Computed values

PBEsol run on Mo₂Si (P6₂22, #180) finished: shear modulus of elasticity = 143 GPa, elastic modulus (E) = 364 GPa